1. FeMnNi$_2$ (space group Imm2, #44), (100)-plane biaxial strain: +0.5%: DFT (PBEsol) electronic density of states near the Fermi level (within about 0.4 eV) 1.369 states/eV per atom, maximum local spin moment 2.315 μB, ΔE vs. the undeformed cell 0.425 meV/atom, ⟨σ$_∥$⟩ (tension positive) 1.239 GPa
2. CrCsGeO$_4$ (space group Pna2$_1$, #33): PBE+U maximum local spin moment 2.890 μB
3. PbSiGe2 (space group P-4m2), P222 order: DFT (PBEsol) lattice parameter a 4.203 Å, unit-cell edge length c 5.863 Å, crystal density 6.102 g/cm3, average distance from each atom to its closest neighbor 2.509 Å
4. magnesite (MgCO3) (space group R-3c): DFT (PBE) theoretical minimum direct band gap 5.675 eV